Computed values

CoNiGeSi (P21) | DFT-PBE | near-Fermi-level density of states (DOS, window half-width ≈ 0.2 eV) 0.447 states/eV per atom